We ran DFT (PBE) on WMoC (Pna21) and found that its lattice constant a is 5.219 Å, its lattice constant b is 6.078 Å, its lattice constant c is 4.743 Å, its density is 12.88 g/cm³, its mean distance to the nearest neighbour is 2.103 Å and its shortest distance between two atoms is 2.103 Å.